Q: What does PBEsol ΔSCF on r2SCAN+rVV10 geometries give for a C atom (in C7H9Ru; bonded to 3 H and C) of the adsorbed product of the step Ru(EtCp)2 → Ru(EtCp)* + EtCp* on Ru(0001) with one hcp-bound O atom per four top-layer Ru atoms (2×2 periodicity) (areal coverage of 0.99 per square nanometer) (remark: not checked against measurements; the product may have lower forms)?
A: The core-level C 1s binding-energy shift (relative to C bonded to 3 H and C in gaseous Ru(EtCp)2, after adding the adsorbate-free surface's work function) is -0.16 eV.

Task: estimate the HSE06 ΔSCF on r2SCAN+rVV10 geometries result for a C atom (in C6H16HfN2; bonded to 3 H and N; one of 2 alike) of the adsorbed product of the step O-H* + O-Hf(NEtMe)3* → (O)2Hf(NEtMe)2* + HNEtMe (earlier: Hf(NEtMe)4 binds at O-H and loses NEtMe as HNEtMe) on (101) face of alpha-cristobalite SiO2 carrying 4.9 hydroxyls per square nanometre as single silanols (areal coverage of 0.61 per square nanometer) (remark: not checked against measurements; the product may have lower forms).
Answer: carbon 1s core-electron binding-energy shift relative to C bonded to 3 H and N in gaseous Hf(NEtMe)4, averaged over 4 such atoms 0.43 eV

Q: What does r2SCAN ΔSCF on r2SCAN+rVV10 geometries give for a C atom (bonded to 3 H and Al; one of 2 alike) of intact adsorbed AlMe2Cl on AlN (10-10) face with all top aluminum sites singly occupied by OH and all top nitrogen sites singly occupied by hydrogen (areal coverage of 1.08 per square nanometer) (remark: not checked against measurements; the surface is metastable, as it has a lower form)?
A: The ΔE_B(C 1s) relative to gaseous Me2AlCl (reference C bound to 3 H and Al) is -2.07 eV, the initial-state C 1s core-level binding-energy shift (reference: C bonded to 3 H and Al in gaseous AlMe2Cl) is -1.22 eV and the final-state part of the C 1s binding-energy shift vs. C bonded to 3 H and Al in gas-phase AlMe2Cl is -0.85 eV.

Q: What does r2SCAN ΔSCF give for the C–Ca complex (C_Al–Ca_Al) in α-alumina in R-3c (charge -2, atom: C with 2 O at 1.32 to 1.40 Å, 1 Al at 2.25 Å and 1 Ca at 2.79 Å, part of the defect) (remark: such values missed their lab check; less sure, as charge may have moved towards the hole)?
A: The C 1s core-level binding energy shift relative to substitutional C on the Al site in charge state +1 is -4.99 eV and the final-state contribution to the C 1s core-level shift relative to C on the Al site in charge state +1 is -0.23 eV.

Q: What does PBEsol ΔSCF on r2SCAN+rVV10 geometries give for a C atom (in C6H17N2OZr; bonded to 3 H and N; one of 2 alike) of the adsorbed product of the step O-Zr(NEtMe)3* + H2O → O-Zr(NEtMe)2(OH)* + HNEtMe (earlier: Zr(NEtMe)4 binds at O-H and loses NEtMe as HNEtMe) on hydroxylated m-ZrO2(-111) at a bridging OH coverage of 4.5 nm⁻² (areal coverage of 0.75 per square nanometer) (remark: not checked against measurements; the product may have lower forms)?
A: The carbon 1s core-level binding-energy shift relative to gas-phase TEMAZ C bonded to 3 H and N, averaged over 4 atoms is -0.64 eV.

Task: estimate the PBEsol ΔSCF on r2SCAN+rVV10 geometries result for a C atom (bonded to 3 H and N; one of 2 alike) of intact adsorbed SiMe3(NMe2) on bare, unpassivated (111) Cu2O (areal coverage of 0.81 per square nanometer) (remark: not checked against measurements; another termination may be more stable; the surface is metastable, as it has a lower form).
Answer: C 1s BE shift referenced to C attached to 3 H and one N in TMSDMA vapor -0.26 eV

Q: What does HSE06 ΔSCF on r2SCAN+rVV10 geometries give for a C atom (bonded to 3 H and C; one of 2 alike) of intact adsorbed HNEt2 on amorphous HfO2 with 6.7 OH per nm² (coverage 0.84 per nm²) (remark: not checked against measurements; one small patch, and a learned potential made the glass)?
A: The core-level C 1s binding-energy shift (relative to C bonded to 3 H and C in gaseous HNEt2) is -0.86 eV.

Q: What does HSE06 ΔSCF on r2SCAN+rVV10 geometries give for a C atom (in C9H17N2Zr; bonded to 3 H and N; 1.8 Å above the adsorbate-free surface's top heavy atom; one of 3 alike) of the adsorbed product of the step O-H* + ZrCp(NMe2)3 → O-Zr(C5H5)(NMe2)2* + HNMe2 on bixbyite-phase In2O3(111) after hydroxylation, with 3.4 OH/nm² in bridging positions (areal coverage of 0.56 per square nanometer) (remark: not checked against measurements; the product may have lower forms)?
A: The XPS chemical shift of C 1s relative to carbon bonded to 3 H and N in gaseous cyclopentadienyl tris(dimethylamino)zirconium is -0.91 eV.

Q: What does PBEsol ΔSCF on r2SCAN+rVV10 geometries give for a C atom (bonded to 3 H and N; one of 10 alike) of intact adsorbed Ta(NMe2)5 on clean cubic TaN(100) in a distorted geometry (areal coverage of 0.65 per square nanometer) (remark: not checked against measurements; the thin slab distorts; the surface is metastable, as it has a lower form; partly dissociated, with a bond stretched by over 18%; the slab is probably too thin, so it may be 0.4 eV off)?
A: The C 1s XPS chemical shift vs. C bonded to 3 H and N in gas-phase Ta[N(CH3)2]5 (adsorbate-free surface work function added) is -1.25 eV.

Task: estimate the HSE06 ΔSCF on r2SCAN+rVV10 geometries result for a C atom (bonded to 3 H and C) of intact adsorbed BuPO3H2 on hydroxylated anatase TiO2(001), with 4.7 terminal OH per nm² (coverage 0.78 per nm²) (remark: not checked against measurements; the real surface's full reconstruction is left out).
Answer: core-level C 1s binding-energy shift (relative to C bonded to 3 H and C in gaseous BuPO3H2) -0.29 eV

Q: What does PBEsol ΔSCF on r2SCAN+rVV10 geometries give for a C atom (in C2CoNO3; bonded to O and Co; one of 2 alike) of the adsorbed product of the step Co(CO)3(NO) → Co(CO)2(NO)* + CO on β-Si3N4(0001) surface with 6.0 NH2 and 6.0 NH groups per nm² (areal coverage of 0.67 per square nanometer) (remark: not checked against measurements; the product may have lower forms; less sure, as electrons probably drifted into a level that the hole pulls down)?
A: The C 1s BE shift (ref. C bound to O and Co in Co(CO)3(NO) gas) is -2.97 eV.

Q: What does r2SCAN ΔSCF on r2SCAN+rVV10 geometries give for a C atom (bonded to 2 O and C) of intact adsorbed acetic acid on bare zinc-blende ZnS(110) (coverage 0.82 per nm²) (remark: not checked against measurements; less sure, as electrons probably drifted into a level that the hole pulls down)?
A: The C 1s BE shift (reference: C attached to C and 2 O in AcOH vapor) is -0.87 eV and the ΔBE_final-state(C 1s) vs. C bonded to 2 O and C in AcOH(g) is -2.41 eV.

Q: What does r2SCAN ΔSCF on r2SCAN+rVV10 geometries give for a C atom (bonded to H and 2 C; one of 3 alike) of intact adsorbed pyridine on pristine (0001) facet of hexagonal-phase La2O3 (areal coverage of 0.83 per square nanometer) (remark: not checked against measurements; a little less sure, as it converged slowly)?
A: The ΔE_B(C 1s) vs. C bonded to H and 2 C in pyridine gas, averaged over 3 such atoms is -0.49 eV and the final-state (screening) part of the C 1s shift (relative to C bonded to H and 2 C in gaseous pyridine, a mean over 3 such atoms) is -1.30 eV.

Q: What does r2SCAN ΔSCF on r2SCAN+rVV10 geometries give for a C atom (in C2H6Al; bonded to 3 H and Al; one of 2 alike) of the adsorbed product of the step AlMe3 → AlMe2* + Me* on bare TiN(100) (coverage 0.86 per nm²) (remark: not checked against measurements; the program warned about the relaxation's electronic state; the product may have lower forms)?
A: The vacuum-referenced C 1s BE shift (adsorbate-free substrate's work function added) from the vapor-phase AlMe3 value for C with bonds to 3 H and Al is -2.51 eV, the initial-state part of the C 1s shift (relative to C bonded to 3 H and Al in gaseous AlMe3, after adding the adsorbate-free surface's work function) is -0.15 eV and the final-state (screening) part of the C 1s shift (relative to C bonded to 3 H and Al in gaseous AlMe3, after adding the adsorbate-free surface's work function) is -2.36 eV.

Q: What does PBEsol ΔSCF on r2SCAN+rVV10 geometries give for a C atom (in CH3; bonded to 3 H, and to Ge of the surface) of reacted Pt(MeCp)Me3 (split into C8H13Pt (on Ge) and CH3 (on Ge)) on bare Ge(100) in the p(2×2) buckled-dimer reconstruction (areal coverage of 0.78 per square nanometer) (remark: not checked against measurements; other products may be lower)?
A: The core-level C 1s binding-energy shift (relative to C bonded to 3 H and Pt in gaseous Pt(MeCp)Me3) is -0.95 eV.

Task: estimate the PBEsol ΔSCF on r2SCAN geometries result for the C–S complex (C_P–S_P) in ZB indium phosphide (charge 0, atom: C with 4 In at 2.21 to 2.24 Å, part of the defect) (remark: such values missed their lab check; one k-point can split like atoms by about 0.3 eV).
Answer: C 1s core-level binding energy shift relative to substitutional C on the P site in charge state -1 0.29 eV